{"formula": "CaLa2F8", "sg": "C2/m", "xc": "DFT (r2SCAN)", "formation energy [eV per atom]": -4.4}
{"formula": "trigonal La₂AgAu₆", "sg": "P3̄m1", "xc": "DFT (r2SCAN)", "formation energy [eV per atom]": -0.6}